Simulation summary

At the harmonic transition-state theory on rev-vdW-DF2 level, the reaction SiHF* → SiF* + H* on Rh(111) (remark: this method missed its lab check on barriers; the saddle is mainly another motion than the bond's breaking) shows a log10 of the forward rate constant in s⁻¹ (200 °C) of 12.3, a log10 of the forward rate constant in s⁻¹ (300 °C) of 12.3, a log10 of the forward rate constant in s⁻¹ (400 °C) of 12.3 and a log10 of the backward rate constant in s⁻¹ (300 °C, per site at unit coverages) of 4.3. According to harmonic transition-state theory on rev-vdW-DF2, CH<sub>3</sub>C(CH<sub>3</sub>)O(ads) → CH<sub>3</sub>C(CH<sub>2</sub>)O(ads) + H(ads) on the Mo(110) surface (remark: this method missed its lab check on barriers) has a log10 of the forward rate constant in s⁻¹ (200 °C) of 9.6, a log10 of the forward rate constant in s⁻¹ (300 °C) of 10.1, a log10 of the forward rate constant in s⁻¹ (400 °C) of 10.6, a log10 of the backward rate constant in s⁻¹ (300 °C, per site at unit coverages) of 3.6 and a log10 of the reaction probability per collision from the gas (300 °C) of 0.0. According to harmonic transition-state theory on r2SCAN+rVV10//rev-vdW-DF2, cyclo[CCCHCH(O)CHCH]* → CCHCH(O)CHCHC* on Ru(10-15) (remark: the same calculation in rev-vdW-DF2 missed its lab check on barriers) has a log10 of the forward rate constant in s⁻¹ (200 °C) of 5.2, a log10 of the forward rate constant in s⁻¹ (300 °C) of 6.6, a log10 of the forward rate constant in s⁻¹ (400 °C) of 7.6 and a log10 of the backward rate constant in s⁻¹ (300 °C) of 4.9.